DFT results

At the TM level, a neutral I vacancy in Ca2PbI6 (P-31m) (27-atom cell, from the pure elements) (remark: doubtful: it includes the strain energy of another functional's geometry) shows an E<sub>form</sub> of 3.30 eV.

At the PET-OMat-S (machine-learned potential) level, a neutral Nb-on-Ru antisite (next to 1 Nb, 3 Ta and 4 Ti) in Ti3Ta2NbRu6 (P-3m1) (36-atom cell, from the pure elements) shows an E<sub>form</sub> of 0.02 eV.

According to LDA, a neutral nickel vacancy (next to 11 Al and 1 Ni) in Ni<sub>3</sub>Al<sub>8</sub> (C2/m) (33-atom supercell, Al-rich conditions) (remark: doubtful: it includes the strain energy of another functional's geometry) has an E<sub>form</sub> of 0.63 eV.

At the r²SCAN level, neutral antisite bromine on the phosphorus sublattice in Zn<sub>2</sub>PBr (I-42d) (32-atom cell, chemical potentials of the pure elements) shows an E<sub>form</sub> of 3.05 eV.

At the PBEsol level, a neutral selenium vacancy (next to 1 Ac, 2 Bi and 3 Na) in Na<sub>2</sub>AcBiSe<sub>4</sub> (P2/m) (32-atom cell, chemical potentials of the pure elements) shows an E<sub>form</sub> of 2.53 eV.

According to PBEsol, neutral antisite platinum on the iridium sublattice (4-fold site) in Sr<sub>2</sub>Ir<sub>3</sub>PtGa<sub>4</sub> (P-4m2) (30-atom cell, chemical potentials of the pure elements) has an E<sub>form</sub> of -0.71 eV.

According to PBEsol, a neutral indium vacancy (site 5 of 5) in In<sub>5</sub>GaPSb<sub>5</sub> (Cm) (36-atom cell, chemical potentials of the pure elements) (remark: doubtful) has an E<sub>form</sub> of 1.86 eV.

At the LDA level, neutral antisite indium on the gallium sublattice in InGaS<sub>2</sub> (P6<sub>3</sub>mc) (32-atom cell, chemical potentials of the pure elements) (remark: doubtful: it includes the strain energy of another functional's geometry) shows an E<sub>form</sub> of 0.10 eV.

At the PBEsol level, a neutral indium vacancy in Fe<sub>6</sub>ZnInN<sub>2</sub> (Fm-3m) (40-atom cell, chemical potentials of the pure elements) shows an E<sub>form</sub> of 1.77 eV.

At the PBEsol level, a neutral yttrium vacancy in Y<sub>2</sub>Ga<sub>3</sub>Al<sub>3</sub> (Pmmm) (32-atom cell, chemical potentials of the pure elements) shows an E<sub>form</sub> of 2.85 eV.

According to WC, a neutral Li interstitial in Ge5Si7 (P2) (48-atom cell, Ge-rich) (remark: doubtful: it includes the strain energy of another functional's geometry) has an E<sub>form</sub> of 0.09 eV.

At the OFR2 level, a neutral zinc vacancy (site 5 of 8) in Zn<sub>8</sub>S<sub>3</sub>Te<sub>5</sub> (Pm) (32-atom cell, chemical potentials of the pure elements) (remark: doubtful: it includes the strain energy of another functional's geometry) shows an E<sub>form</sub> of 2.25 eV.

At the LDA level, a neutral uranium vacancy in UCo<sub>2</sub>Si<sub>2</sub> (Fmmm) (30-atom cell, chemical potentials of the pure elements) shows an E<sub>form</sub> of 3.06 eV.

According to r²SCAN, a neutral scandium vacancy in LaSc<sub>2</sub>NO<sub>2</sub> (P-3m1) (24-atom cell, chemical potentials of the pure elements) (remark: doubtful) has an E<sub>form</sub> of 4.37 eV.

According to WC, the neutral nitrogen interstitial in Nb<sub>3</sub>Mo<sub>3</sub>SnGe (R3) (32-atom cell, chemical potentials of the pure elements) (remark: doubtful: it includes the strain energy of another functional's geometry) has an E<sub>form</sub> of -0.02 eV.

At the r²SCAN level, a neutral germanium vacancy (11-fold site) in Ti<sub>2</sub>Fe<sub>3</sub>Ge<sub>2</sub> (R3m) (28-atom cell, chemical potentials of the pure elements) (remark: doubtful: it includes the strain energy of another functional's geometry) shows an E<sub>form</sub> of 4.25 eV.

According to PBEsol+D3(BJ), a neutral hydrogen vacancy (site 2 of 5) in InNH<sub>5</sub>OF<sub>4</sub> (P-1) (24-atom cell, chemical potentials of the pure elements) (remark: doubtful: it includes the strain energy of another functional's geometry) has an E<sub>form</sub> of 3.81 eV.

According to PBEsol, a neutral Sn vacancy (site 1 of 2) in SrCaSn2Te4 (P2/m) (32-atom cell, from the pure elements) has an E<sub>form</sub> of 1.71 eV.

At the HSE06 level, a neutral selenium vacancy (next to 2 Sb and 1 Sc) in a sheet of ScSbSe<sub>2</sub>Te (30-atom cell, chemical potentials of the pure elements) (remark: doubtful: it includes the strain energy of another functional's geometry) shows an E<sub>form</sub> of 2.39 eV.

According to MACE-MPA-0 (machine-learned potential), a neutral O vacancy (next to 2 Ge and 1 Ti) in TiGeO4 (Pmc21) (24-atom cell, from the pure elements) (remark: doubtful: it relaxed to a cell whose proportions differ from the given one's by over 8%) has an E<sub>form</sub> of 3.42 eV.

At the PBEsol level, a neutral cobalt vacancy in PdF2-type cobaltous fluoride (24-atom supercell, F-rich conditions) (remark: not the ground state) shows an E<sub>form</sub> of -4.67 eV.

At the TM level, neutral antisite gallium on the indium sublattice in InGa<sub>3</sub>Se<sub>4</sub> (Pmm2) (32-atom cell, chemical potentials of the pure elements) (remark: doubtful: it includes the strain energy of another functional's geometry) shows an E<sub>form</sub> of -0.08 eV.

According to r2SCAN+D3(BJ)-ATM, the neutral oxygen interstitial in In<sub>4</sub>Ga<sub>4</sub>Se<sub>7</sub>Te (Pm) (32-atom cell, chemical potentials of the pure elements) has an E<sub>form</sub> of -2.32 eV.

At the PBEsol level, a neutral iron vacancy in Ta<sub>2</sub>FeB<sub>2</sub> (P4/mbm) (30-atom cell, chemical potentials of the pure elements) shows an E<sub>form</sub> of 2.35 eV.

At the SOGGA level, a neutral P vacancy (site 2 of 4) in CdAl4P4Se (R3m) (40-atom cell, from the pure elements) shows an E<sub>form</sub> of 3.77 eV.

According to PBEsol, a neutral Sc-on-Sr antisite in Sr2ScTiO6 (C2/m) (30-atom cell, from the pure elements) has an E<sub>form</sub> of -2.29 eV.

According to HSE06+D3(BJ), neutral antisite nitrogen on the carbon sublattice in AgNCO (Cmcm) (32-atom cell, chemical potentials of the pure elements) (remark: doubtful: it includes the strain energy of another functional's geometry) has an E<sub>form</sub> of 1.63 eV.

At the PBEsol level, a neutral tin vacancy (next to 2 Au, 3 Cu, 1 In and 3 Sn) in Au<sub>2</sub>Cu<sub>3</sub>InSn<sub>6</sub> (Cm) (36-atom cell, chemical potentials of the pure elements) shows an E<sub>form</sub> of 0.33 eV.

At the HSE06+D3(BJ) level, a neutral carbon vacancy in ZnC (P-3m1) (36-atom supercell, C-rich conditions) (remark: doubtful: it includes the strain energy of another functional's geometry) shows an E<sub>form</sub> of 6.88 eV.

According to PBEsol, a neutral oxygen vacancy (2-fold site) in potassium monouranate (I4/mmm) (35-atom cell, chemical potentials of the pure elements) has an E<sub>form</sub> of 4.77 eV.

According to r²SCAN, a neutral oxygen vacancy (6-fold site) in Ba<sub>2</sub>CuWO<sub>6</sub> (I4/mmm) (30-atom cell, chemical potentials of the pure elements) has an E<sub>form</sub> of 3.31 eV.

At the PET-OMat-S (machine-learned potential) level, a neutral phosphorus vacancy (site 2 of 5) in Ga<sub>3</sub>Al<sub>3</sub>P<sub>5</sub>Sb (Cm) (36-atom cell, chemical potentials of the pure elements) shows an E<sub>form</sub> of 3.63 eV.